{"compound": "monoclinic Ca3O6S", "space_group": "P21/m", "method": "LDA", "formation energy [eV/atom]": -2.72}
{"compound": "hexagonal AlB2N3", "space_group": "P63/mcm", "method": "rev-vdW-DF2", "theoretical band gap [eV]": 2.99}
{"compound": "hexagonal gallium mononitride (GaN)", "space_group": "P63/mmc", "measured": "GaN (wurtzite, P63mc): band gap 3.44 eV (300 K)", "method": "PBE0", "theoretical band gap [eV]": 3.08}
{"compound": "trigonal Ce2O6Sn", "space_group": "P-3m1", "method": "PBE", "electron effective mass [m_e]": 2.34}